r²SCAN+rVV10 predicts that Fm-3m SrSe(100) on R-3m RbTbSe2(10-14) has an ideal work of separation (W_sep) of 0.919 J/m2, a minimum atom–atom distance between film and substrate of 2.95 Å and an interface dipole Δ of -0.136 eV.

r²SCAN+rVV10 predicts that Fm-3m Pt(111) on R-3c TeO3(0001) (remark: this method failed a lab check: work of separation) has an ideal work of separation (W_sep) of 2.40 J/m2.

r²SCAN+rVV10 gives Pn-3m Cu2O(111) on P-3m1 HfS2(0001) an ideal work of separation (W_sep) of 0.716 J/m2, a minimum atom–atom distance between film and substrate of 2.23 Å and an interface dipole Δ of -0.390 eV.

r²SCAN+rVV10 predicts that the NdGaO3 (110)/hexagonal GaN (10-10) interface has an ideal work of separation (W_sep) of 2.01 J/m2, a minimum atom–atom distance between film and substrate of 1.86 Å and an interface dipole Δ of -0.758 eV.

r²SCAN+rVV10 predicts that the ZnSe (110)/LaGaO3 (001) interface, fit 2 has an ideal work of separation (W_sep) of 1.21 J/m2, a minimum atom–atom distance between film and substrate of 2.00 Å and an interface dipole Δ of 1.15 eV.

r²SCAN+rVV10 gives the SrMnO3 (111)/Si2N2O (110) interface an ideal work of separation (W_sep) of 2.23 J/m2, a minimum atom–atom distance between film and substrate of 1.62 Å and an interface dipole Δ of -2.18 eV.

r²SCAN+rVV10 predicts that Pbcn MgNb2O6(100) on C2/c Ta2O5(100) has an ideal work of separation (W_sep) of 1.64 J/m2, a minimum atom–atom distance between film and substrate of 2.04 Å and an interface dipole Δ of -2.21 eV.

r²SCAN+rVV10 gives the KCl (110)/Lu2SiO5 (10-1) interface an ideal work of separation (W_sep) of 0.539 J/m2, a minimum atom–atom distance between film and substrate of 2.67 Å and an interface dipole Δ of -1.60 eV.